First-principles data

Crystal	Space group	Method	Remark	Highest-frequency Γ mode without LO–TO splitting [cm^-1]
trigonal HMgPRa	P3m1	PET-MAD-S 1.6+D3(BJ) (machine-learned potential)	without LO-TO splitting	1052